Crystal & Symmetry & System & Theory & Remark & Change in the work of rigid separation from the pure host value, per carbon atom [eV] & Ideal cleavage strength (rigid separation) [GPa] & Relative change in cohesive strength (peak traction) vs. the pure crystal [%] \\
\hline
Ir (iridium) & Fm-3m & brittle cleavage on a (111) plane containing an interstitial carbon layer, C areal density 3.91 nm⁻², i.e. 1 per 4 in-plane primitive cells, uncharged cell, interlayer spacing 2.22 Å at the cut & r²SCAN & not checked against measurements & -1.75 & 35.8 & -15.6 \\